DFT results

Q: What does DFT-PBEsol give for Zn₂Pt [No. 164] (lattice parameters set to PtAu₂ values)?
A: The mean density of states in a window of roughly ±0.2 eV centred on E_F is 0.471 states/eV per atom and the average Fermi velocity is 7.398 10⁵ m/s.